DFT results

We ran LDA on Ca₂MgY₃Te₃Se₃ in Cm (remark: doubtful: it includes the strain energy of another functional's geometry) and found that its enthalpy of mixing ΔH_mix from the R3m end members CaYTeSe and MgYTeSe is 8.396 meV per atom.

When Mg₃Pt₂Au intermetallic in P4/mmm (-0.75% biaxial strain in the (110) plane) is calculated with AM05, the V/N is 15.8 Å³ per atom.

We ran LAK on Pb₄ZnS₃Se₂ in R3m and found that its mh* (harmonic average over directions) is 0.463 mₑ.

When TiPtSSe3 in Pm is calculated with optB88-vdW, the V/N is 21.8 Å³ per atom.

When the hafnium zirconium nitride Hf₃ZrN₄ in P4/mmm is calculated with r2SCAN, the density of states within about 0.2 eV of the Fermi energy is 0.292 states/eV per atom.

When the strontium tungsten aluminum oxide Sr₂WAlO₆ in Fm-3m is calculated with LDA, the density of states within about 0.4 eV of the Fermi energy is 0.384 states/eV per atom and the highest Γ-point phonon frequency of the simulation cell is 884.1 1/cm.

We ran PET-OMat-S (machine-learned potential) on MoFeCoSi in F-43m and found that its E_form is -0.17 eV per atom.

When PdAlO2 in R-3m is calculated with HSE06, the calculated energy band gap is 0.00 eV.

When CsKAuBi intermetallic in Ama2 is calculated with CAM-B3LYP, the calculated energy band gap is 3.57 eV.

When the titanium tin carbide Ti₃SnC in Pm-3m is calculated with LDA, the density of states within about 0.2 eV of the Fermi energy is 1.074 states/eV per atom, the Voigt–Reuss–Hill shear modulus is 42.02 GPa, the modulus of elasticity (Hill average) is 116.5 GPa, the elastic stiffness c11 is 226.5 GPa, the elastic stiffness c12 is 144.0 GPa and the elastic stiffness c44 is 42.53 GPa.

When Ba₂LaSbO₆ in Fm-3m is calculated with optB88-vdW, the E_form is -2.93 eV per atom.

We ran PBEsol on the copper gallium chloride CuGaCl₄ in I-4 and found that its elastic stiffness c33 is 21.41 GPa, its elastic stiffness c44 is 10.49 GPa, its polycrystalline Poisson's ratio ν (Hill average) is 0.186, its longitudinal sound velocity vl (polycrystalline) is 2.336 km s⁻¹, its isotropic aggregate VS is 1.450 km s⁻¹ and its Debye temperature from elastic wave velocities is 162.9 K.

We ran PBEsol on the mercury cadmium zinc oxide Hg₂CdZnO₄ in I-42m and found that its E_form is -0.72 eV per atom.

When TiMo2CN2 in Cm is calculated with TM, the density of states within about 0.2 eV of the Fermi energy is 0.173 states/eV per atom.

When the magnesium tin telluride MgSnTe₂ in R-3m (at 2 GPa) is calculated with HSE06, the density of states within about 0.2 eV of the Fermi energy is 0.016 states/eV per atom.

When the lead cadmium tin selenide Pb₂CdSnSe₄ in P2/m is calculated with rev-vdW-DF2 (remark: doubtful: it includes the strain energy of another functional's geometry), the E_form is -0.51 eV per atom.

When the potassium sodium sulfide K₃NaS₂ in P-4m2 is calculated with PBEsol, the static k value is 7.4.

When ZrPbTeSe6 in Cm is calculated with r2SCAN, the Debye temperature from elastic wave velocities is 152.6 K.

When the iridium gallium germanide IrGaGe in F-43m (on the lattice of CoGaGe) is calculated with r2SCAN (remark: without LO-TO splitting), the highest Γ-point phonon frequency is 245 1/cm.

We ran HISS on the potassium gallium selenide KGaSe₂ in I4/mcm and found that its electron effective mass m* is 0.40 mₑ.

We ran r2SCAN on the tantalum vanadium zinc carbide TaV₃Zn₂C₂ in P3m1 and found that its density of states within about 0.2 eV of the Fermi energy is 0.471 states/eV per atom.

When Sc₃Se₂SF₃ in R32 is calculated with PET-MAD-S 1.6+D3(BJ) (machine-learned potential), the E_form is -2.91 eV per atom.

We ran PBEsol on the strontium palladium gold silicide SrPdAuSi₂ in I-4m2 (+2.4% uniaxial strain along [110]) and found that its lowest Γ-point phonon frequency excluding acoustic modes (imaginary reported as negative) is 49.54 1/cm.

When Mg2Cd3S5 in R-3m is calculated with PBEsol, the lowest Γ-point phonon frequency excluding acoustic modes (imaginary reported as negative) is 55.71 1/cm.